Simulation summary

compound; symmetry; case; theory; distance from Ce to O (the nearest O) [Å]; stretching force constant between Ce and O (the nearest O) [eV/Å²]; distance from Ce to O (the 2nd to 4th nearest O) [Å]; stretching force constant between Ce and O (the 2nd to 4th nearest O) [eV/Å²]; distance from Ce to O (the 5th nearest O) [Å]; stretching force constant between Ce and O (the 5th nearest O) [eV/Å²]
ZnInGaO4 (indium gallium zinc oxide); R3m; Ce_Ga, modeled as ordered, charge state q = +1; DFT-r2SCAN; 2.15; 8.9; 2.15; 10.1; 2.16; 7.7